DFT results

orthorhombic ThMo$_{2}$SiC (space group Cmcm); r²SCAN, for the best-conducting or the mean polarisation; lowest plasmon energy (best-conducting or mean polarization): 16.67 eV
orthorhombic CaPdCd$_{2}$ (space group Pnma); r²SCAN, for the best-conducting or the mean polarisation; lowest plasmon energy (best-conducting or mean polarization): 8.43 eV
sudburyite (PdSb) (space group P63/mmc); r²SCAN, for the best-conducting or the mean polarisation; lowest plasmon energy (best-conducting or mean polarization): 15.25 eV
L10 PtZn; r²SCAN+rVV10, for the best-conducting or the mean polarisation; lowest plasmon energy (best-conducting or mean polarization): 16.44 eV
cubic RbBiO$_{3}$ (space group Pm$\bar{3}$m); r²SCAN, for the best-conducting or the mean polarisation; lowest plasmon energy (best-conducting or mean polarization): 23.51 eV
ZrSiS (space group P4/nmm); r²SCAN+rVV10, for the best-conducting or the mean polarisation (remark: above a zero of ε1 at 1.09 eV that is too damped to count); lowest plasmon energy (best-conducting or mean polarization): 19.99 eV
tetragonal BaMgHg$_{2}$ (space group P4/mmm); r²SCAN+rVV10, for the best-conducting or the mean polarisation; lowest plasmon energy (best-conducting or mean polarization): 7.31 eV
tetragonal Na$_{3}$SrNiGe (space group P4/nmm); r²SCAN, for the best-conducting or the mean polarisation; lowest plasmon energy (best-conducting or mean polarization): 5.56 eV
Hf6Cu8Be15 (space group Fm-3m); r²SCAN, for the best-conducting or the mean polarisation (remark: above a zero of ε1 at 1.04 eV that is too damped to count); lowest plasmon energy (best-conducting or mean polarization): 19.28 eV
trigonal Li$_{2}$Lu$_{5}$H$_{2}$Te$_{6}$ (space group P$\bar{3}$m1), wavelength: 633, thickness: 10; r²SCAN, for the best-conducting or the mean polarisation (remark: above a zero of ε1 at 0.79 eV that is too damped to count); lowest plasmon energy (best-conducting or mean polarization): 16.72 eV
tetragonal BaRuP (space group P4/nmm); r²SCAN, for the best-conducting or the mean polarisation; lowest plasmon energy (best-conducting or mean polarization): 10.34 eV
Li2Pt2B (space group P4/mbm), wavelength: 633, thickness: 10; PBEsol, for the best-conducting or the mean polarisation; lowest plasmon energy (best-conducting or mean polarization): 1.14 eV